Simulation summary

Q: What does r2SCAN+D3(BJ) give for S5 Te1 V1 W2 [P3m1, trigonal] (on the lattice of W2ZrS5Te)?
A: The N(E) within ~0.2 eV of EF is 0.098 states/eV per atom, the electron spin polarization in an energy window around EF is 60.65 %, the Hill shear modulus is 29.89 GPa, the E_Hill is 70.66 GPa, the C11 is 161.4 GPa and the C12 is 33.81 GPa.

Task: estimate the GGA-PBEsol result for C4 Mo1 V3 [P4/mmm, tetragonal].
Answer: N(E) within ~0.2 eV of EF 0.533 states/eV per atom, Hill shear modulus 216.4 GPa, E_Hill 534.3 GPa, C11 609.8 GPa, C12 247.8 GPa and C13 144.4 GPa

Task: estimate the r²SCAN result for Cu1 Ni5 P1 [P4/mmm, tetragonal].
Answer: N(E) within ~0.2 eV of EF 1.029 states/eV per atom

Q: What does EV93 give for C4 Cr1 Ti1 V2 [R3m, rhombohedral] (remark: doubtful: a missing or small moment may come from starting with too little spin, or none)?
A: The N(E) within ~0.2 eV of EF is 0.492 states/eV per atom.

Q: What does r²SCAN give for TiPd2NiGe2 [P-4m2]?
A: The N(E) within ~0.2 eV of EF is 1.033 states/eV per atom.

Q: What does r²SCAN give for Gd3Pb7 [Cmmm] (on the lattice of Gd3Sn7)?
A: The N(E) within ~0.2 eV of EF is 0.401 states/eV per atom, the electron spin polarization in an energy window around EF is -4.59 % and the maximum site-projected spin moment is 7.155 μ_B.

Q: What does r2SCAN+SOC give for Hf2Al2NbN5 [R-3m]?
A: The N(E) within ~0.2 eV of EF is 0.171 states/eV per atom.

Task: estimate the LDA result for Mn1 Pt4 Ru5 [P4/mmm, tetragonal] (on the lattice of Fe5Pt4Mn).
Answer: N(E) within ~0.2 eV of EF 1.230 states/eV per atom

Q: What does r²SCAN give for Ga1 Hf4 N2 Tl1 [P-6m2, hexagonal]?
A: The N(E) within ~0.2 eV of EF is 0.288 states/eV per atom.

Q: What does GGA-PBEsol give for Co1 H5 La1 [Immm, orthorhombic] (at 4 GPa)?
A: The N(E) within ~0.2 eV of EF is 0.110 states/eV per atom.

Q: What does r²SCAN give for As3 Pb1 Pd4 Sr2 [P-4m2, tetragonal] (-0.75% biaxial strain in the (110) plane)?
A: The N(E) within ~0.2 eV of EF is 0.534 states/eV per atom and the average of the two in-plane principal stresses (tension taken as positive) is -0.821 GPa.

Task: estimate the r²SCAN result for Co2 Fe5 Mn1 [Pmmm, orthorhombic] (on the lattice of MnFe5Pd2).
Answer: N(E) within ~0.2 eV of EF 0.630 states/eV per atom, electron spin polarization in an energy window around EF -55.35 % and maximum site-projected spin moment 3.673 μ_B

Q: What does LDA give for Po3 Te1 Y4 [Pm-3m, cubic]?
A: The N(E) within ~0.2 eV of EF is 0.649 states/eV per atom.

Task: estimate the r2SCAN+SOC result for Nb1 Pt1 S1 Se3 [P3m1, trigonal].
Answer: N(E) within ~0.2 eV of EF 0.424 states/eV per atom

Q: What does r²SCAN give for Al2 Ba1 Pt1 [Cmcm, orthorhombic]?
A: The N(E) within ~0.2 eV of EF is 0.540 states/eV per atom.

Task: estimate the MS-PBEl result for In4NAs2Sb [R3m].
Answer: N(E) within ~0.2 eV of EF 0.110 states/eV per atom

Q: What does BEEF-vdW give for Al1 Co3 Ge2 Ti2 W1 [Pm, monoclinic]?
A: The N(E) within ~0.2 eV of EF is 0.748 states/eV per atom, the electron spin polarization in an energy window around EF is 0.21 % and the maximum site-projected spin moment is 0.369 μ_B.

Q: What does MS-B86bl give for Ag1 In5 La1 [P4/mmm, tetragonal] (-2.25% biaxial strain in the (001) plane, other dimensions held) (remark: doubtful)?
A: The N(E) within ~0.2 eV of EF is 0.404 states/eV per atom.

Q: What does GAM give for Cr2 Ru1 [Fd-3m, cubic] (at 3 GPa)?
A: The N(E) within ~0.2 eV of EF is 0.827 states/eV per atom.

Q: What does LAK give for Al4 Co1 Ni1 Ru2 [P4mm, tetragonal]?
A: The N(E) within ~0.2 eV of EF is 0.473 states/eV per atom.

Q: What does LDA give for Ag7 Sn1 [Fmmm, orthorhombic]?
A: The N(E) within ~0.2 eV of EF is 0.261 states/eV per atom.

Q: What does rev-vdW-DF2 give for TaPCl [Cm] (-1% biaxial strain in the (001) plane)?
A: The N(E) within ~0.2 eV of EF is 0.390 states/eV per atom, the E_strain is 1.822 meV atom⁻¹ and the average of the two in-plane principal stresses (tension taken as positive) is -1.326 GPa.

Q: What does r2SCAN+rVV10 give for Mo2 S6 Sn1 [P-3m1, trigonal]?
A: The N(E) within ~0.2 eV of EF is 0.272 states/eV per atom.

Q: What does r²SCAN give for Ti2Mo2CN [Imm2] (-4.5% biaxial strain in the (100) plane)?
A: The N(E) within ~0.2 eV of EF is 0.676 states/eV per atom, the E_strain is 47.13 meV atom⁻¹ and the average of the two in-plane principal stresses (tension taken as positive) is -15.57 GPa.